{"compound": "Co2Ni", "space_group": "Pnma, orthorhombic", "method": "DFT (PBEsol)", "phonon-limited resistivity at 300 K along the best direction [μΩ cm]": 2.16, "mean spin polarisation of a current that phonons alone scatter [%]": 94, "size of the mean spin polarisation of a current that phonons alone scatter [%]": 94, "largest spin polarisation along any direction of a current that phonons alone scatter [%]": 94}